Simulation summary

[r²SCAN-D4//rev-vdW-DF2] solid WF6, molecular crystal, space group Pnma, 4 formula units per primitive cell (remark: the same calculation in rev-vdW-DF2 missed its lab check on differences between like compounds; melting and decomposition are ignored; the volume may be wrong, to judge by measurements): log10 of the vapor pressure in Pa (-150 °C) = -3.9, log10 of the vapor pressure in Pa (-100 °C) = 1.1, log10 of the vapor pressure in Pa (-50 °C) = 3.8, log10 of the vapor pressure in Pa (25 °C) = 6.2, sublimation temperature at a vapor pressure of 1 Torr = 189 K
[r²SCAN-D4//rev-vdW-DF2] solid Sn(C10H22Se2)Cl4 (C10H22Se2 has SMILES CCCC[Se]CC[Se]CCCC), molecular crystal, space group C2/c, 2 formula units per primitive cell (remark: the same calculation in rev-vdW-DF2 missed its lab check on differences between like compounds; melting and decomposition are ignored; this method overstates metal-organics' vapor pressures, on average over tenfold): log10 of the vapor pressure in Pa (25 °C) = -10.1, log10 of the vapor pressure in Pa (250 °C) = 2.2, log10 of the vapor pressure in Pa (300 °C) = 3.5, log10 of the vapor pressure in Pa (350 °C) = 4.7, sublimation temperature at a vapor pressure of 1 Torr = 522 K